At the DFT-PBE level, La₂FeAlO₆ (space group Fm-3m) (remark: not the ground state) shows an average volume per atom of 11 Å^3/atom.